Computed values

[DFT (r2SCAN)] tetragonal AlIr2HfCa (No. 119), Mössbauer signal from 193Ir nuclei: iridium quadrupole splitting Δ = -3.47 mm/s, Vzz(Ir) = -21.3 ×10²¹ V/m², asymmetry parameter of the electric field gradient at Ir = 0.58
[DFT (r2SCAN)] orthorhombic Al2ZnIr2NiTi3 (No. 38), Mössbauer signal from 193Ir nuclei: iridium quadrupole splitting Δ = 2.76 mm/s, Vzz(Ir) = 17.8 ×10²¹ V/m², asymmetry parameter of the electric field gradient at Ir = 0.17
[DFT (r2SCAN)] Ca2IrAgN (P4/mmm), 193Ir Mössbauer spectrum: iridium quadrupole splitting Δ = -7.98 mm/s, Vzz(Ir) = -51.7 ×10²¹ V/m², asymmetry parameter of the electric field gradient at Ir = 0.00
[DFT (r2SCAN)] tetragonal Pt2IrFe5 (No. 139), Mössbauer signal from 193Ir nuclei: iridium quadrupole splitting Δ = 0.55 mm/s, Vzz(Ir) = 3.56 ×10²¹ V/m², asymmetry parameter of the electric field gradient at Ir = 0.00
[DFT (r2SCAN)] tetragonal ZnAu2Ta (No. 123), Mössbauer signal from 197Au nuclei: gold quadrupole splitting Δ = -0.24 mm/s, Vzz(Au) = -2.29 ×10²¹ V/m², asymmetry parameter of the electric field gradient at Au = 0.00
[DFT (r2SCAN)] orthorhombic Ir2Rh2Co (No. 71), Mössbauer signal from 193Ir nuclei: iridium quadrupole splitting Δ = -0.99 mm/s, Vzz(Ir) = -6.17 ×10²¹ V/m², asymmetry parameter of the electric field gradient at Ir = 0.48
[DFT (r2SCAN)] orthorhombic Zn2AuAgBa (No. 44), Mössbauer signal from 197Au nuclei: gold quadrupole splitting Δ = -1.71 mm/s, Vzz(Au) = -16.1 ×10²¹ V/m², asymmetry parameter of the electric field gradient at Au = 0.05
[DFT (r2SCAN)] rhombohedral AuNi3Ge6 (No. 166), Mössbauer signal from 197Au nuclei: gold quadrupole splitting Δ = -2.71 mm/s, Vzz(Au) = -25.6 ×10²¹ V/m², asymmetry parameter of the electric field gradient at Au = 0.00
[r2SCAN+rVV10] orthorhombic PuAuTlTe3 (No. 63), Mössbauer signal from 197Au nuclei: gold quadrupole splitting Δ = -0.59 mm/s, Vzz(Au) = -5.55 ×10²¹ V/m², asymmetry parameter of the electric field gradient at Au = 0.03
[DFT (r2SCAN)] tetragonal IrMgSrGe2 (No. 119), Mössbauer signal from 193Ir nuclei: iridium quadrupole splitting Δ = -0.33 mm/s, Vzz(Ir) = -2.14 ×10²¹ V/m², asymmetry parameter of the electric field gradient at Ir = 0.00
[DFT (r2SCAN)] rhombohedral Ga2InAu (No. 160), Mössbauer signal from 197Au nuclei: gold quadrupole splitting Δ = 1.37 mm/s, Vzz(Au) = 12.9 ×10²¹ V/m², asymmetry parameter of the electric field gradient at Au = 0.00
[DFT (r2SCAN)] tetragonal AlZn3Au4 (No. 139), Mössbauer signal from 197Au nuclei: gold quadrupole splitting Δ = -0.18 mm/s